r2SCAN gives CoPt3 in Pmmm a Co 3d orbital occupancy per atom of 7.6, a centroid of the occupied Co 3d PDOS (E_F = 0) of -2.82 eV, a Pt 5d orbital occupancy per atom of 9.0 and a centroid of the occupied Pt 5d PDOS (E_F = 0) of -3.51 eV. r2SCAN gives hexagonal Er5Si3C in P63/mcm, no. 193 an unscreened Drude plasma energy of 2.10 eV, a lowest of the three principal unscreened plasma energies of 1.29 eV, a lowest bulk plasmon energy of 15.30 eV, a solar absorptance at zero transmittance of 52 %, a light transmittance τ_v of a 10 nm layer of 28 % and a bandwidth of hyperbolic dispersion of 0.00 eV. r²SCAN+rVV10 gives monoclinic RbTlCdBr4 in P21/m, no. 11 a mean energy of the filled cadmium 4d states measured from the valence band edge of -7.27 eV, a Br 4p orbital occupancy per atom of 5.6 and a mean energy of the filled bromine 4p states measured from the valence band edge of -1.32 eV. r2SCAN gives rhombohedral CaScAu4Zn2 in R-3m, no. 166 a ΔE_f of -0.58 eV/atom.